Crystal; Space group; Theory; Formation energy [eV/atom]
ErAl2Si2; No. 164; r²SCAN; -0.4
CaSc4Au5; No. 123; r²SCAN; -0.9